Simulation summary

Mg3Rh3Bi (No. 166) / r²SCAN / CIE L*: 82 / a* value: -4 / colour coordinate b*: 7 / CIELAB chroma: 8
Ti3RhC (No. 74) / r²SCAN / CIE L*: 74 / a* value: 4 / colour coordinate b*: 0.00 / CIELAB chroma: 5
Ag2Au9Sn (No. 123) / r²SCAN / CIE L*: 85 / a* value: 2 / colour coordinate b*: 9 / CIELAB chroma: 10
Sr2PdCu6Si (No. 166) / r²SCAN / CIE L*: 81 / a* value: 1 / colour coordinate b*: 4 / CIELAB chroma: 5